We ran HSE06 hybrid DFT on the Ag_Mg defect in ordered Mg₀.₅Zn₀.₅O (Pmc2₁) (an ordered alloy) (remark: less sure for a partly filled d or f shell; the host's gap may be too narrow) and found that its transition level above valence band (+1/0) is 0.78 eV, its transition level below conduction band (+1/0) is 3.08 eV, its transition level above valence band (0/-1) is 1.73 eV and its transition level below conduction band (0/-1) is 2.14 eV.

When an In atom (bonded to 5 O; 2.73 Å from the defect) at an O vacancy holding one H (charge +1; as H on metal; the missing O was bonded to 3 In and 1 Zn; nearest metals In at 2.1 Å, Zn at 2.4 Å, In at 2.6 Å, In at 2.7 Å and In at 3.0 Å) in amorphous indium zinc oxide with an atomic In:Zn ratio of 2:1 is calculated with LAK on r2SCAN geometries (remark: such values missed their lab check, which had only other elements; a learned potential made the glass; includes a lasting rearrangement of the glass), the quadrupole coupling C_Q of ¹¹⁵In is -352 MHz.

We ran r2SCAN meta-GGA on HfO₂, tetragonal, S.G. P42/nmc, cation sites 3.12% Ca and 6.25% Nb (stress-free, one quasi-random Hf29Nb2CaO64 cell) (remark: the same calculation in r2SCAN+rVV10 missed its lab check; the tetragonal cell is distorted, and is tetragonal only on average) and found that its energy relative to the polar Pca21 phase is 52.4 meV per formula unit.

We ran PBE0-D3(BJ) on r2SCAN+rVV10 geometries on the reaction Si-O + H2 → Si-H + H-O of one molecule with one Si-O bond in non-crystalline La₂Si₂O₇ (at one 1.64 Å bond picked for a low product, with the attacked Si bonded to 4 O, and the leaving O to 1 Si and 2 La at angles of 96° and 108° to the bond) (remark: barely checked against measurements; a learned potential made the glass; other bonds change too; probably about 0.2 eV too low, to judge by coupled cluster on molecules; the search is unsure in glasses with a metal; the highest of 3 saddles; a higher saddle may lie on the way) and found that its transition-state energy (relative to the free gas and the empty glass) is 1.39 eV.

When F interstitial migration in Ti₂CN (I4₁/amd) (at rest F takes a site of N and pushes that atom out, in the fastest direction, along [001]) is calculated with RPBE + harmonic transition-state theory on rescaled r2SCAN geometries and vibrations (remark: not checked against measurements; the lowest interstitial has a host atom off its site, which may take a high barrier to reach; in the undisturbed crystal it would dissolve less, bind to vacancies much more strongly and perhaps move faster; most of the impurity would be trapped at vacancies, so a measured diffusivity would be lower; reaching this path from the most stable site may cost more), the log10 of the diffusivity in m²/s (100 °C) is -39.0, the log10 of the diffusivity in m²/s (400 °C) is -24.9, the log10 of the diffusivity in m²/s (800 °C) is -18.3, the activation energy of diffusion (Arrhenius slope at 400 °C) is 2.35 eV and the log10 of the diffusion prefactor D0 in m²/s (400 °C) is -7.3.

We ran r2SCAN+rVV10 on the band of the O-H stretch of weakly hydrogen-bonded OH bonded to Si (one mode per cell) at the reacting site after the step O-SiMe3* + AlMe2(OiPr) → O-AlMe(OiPr)* + SiMe4 (earlier: SiMe3(NMe2) binds at O-H and loses NMe2 as HNMe2) on hydroxylated (101) face of α-cristobalite SiO₂ with 4.9 OH nm⁻² present as single silanols (1.6 nm² cell) (remark: such values missed their lab check in r2SCAN+rVV10; the product may have lower forms) and found that its harmonic wavenumber is 3648 cm-1 and its harmonic wavenumber with D in place of H is 2658 cm-1.

When an O atom (bonded to 3 Ga; 2.62 Å from the defect) at an O vacancy holding one H (charge +1; as H on metal; the missing O was bonded to 3 Ga; nearest metals Ga at 1.9 Å, Ga at 2.1 Å, Ga at 2.1 Å, Ga at 3.0 Å and Ga at 3.2 Å) in amorphous Ga₂O₃ (a-Ga₂O₃) is calculated with HSE06 on r2SCAN geometries (remark: such values missed their lab check; a learned potential made the glass), the quadrupole coupling C_Q of ¹⁷O is 5.52 MHz.

When dissociation of adsorbed Si₃H₈ into adsorbed SiH₃SiH₂ and SiH₃ on the Si-terminated (111) surface of C54 TiSi₂ carrying 4.4 CH₃CH(CH₃)O per nm² (1.36 nm² cell) is calculated with optB88-vdW//rev-vdW-DF2 (remark: the same calculation in rev-vdW-DF2 missed its lab check on clean surfaces' barriers; the layer has a lower arrangement that the search missed; the saddle has no imaginary mode on a rigid slab; the surface itself rearranges; counts from the reactant's rearranged layer; the top may be too high, as its layer is in a higher form than the reactant's; the search may have missed a lower arrangement of the layer; it binds differently on the clean surface), the energy of the transition state less that on the clean surface, both relative to the gas is 2.51 eV.